Calculated properties

* amorphous Si3N4 with 4.3 NH2 and 4.3 NH per nm², band of the wag of NH2 bonded to Si (one mode per cell), 1.2 nm² cell: PBEsol (remark: not checked against measurements; one small patch, and a learned potential made the glass; less sure, as it couples to atoms that were held; rough, from few k-points) infrared intensity (per cell, summed over both in-plane directions) 400 km/mol
* adsorbed Cu monomer on compressively strained W(110) (3%, biaxial): transition-state theory on r²SCAN+rVV10 (remark: not checked against measurements) rate per path of hopping in the easiest direction (25 °C) 7.1e+06 s⁻¹, rate per path of hopping in the easiest direction (100 °C) 7.7e+07 s⁻¹, rate per path of hopping in the easiest direction (250 °C) 1.2e+09 s⁻¹, rate per path of hopping in the easiest direction (400 °C) 5.4e+09 s⁻¹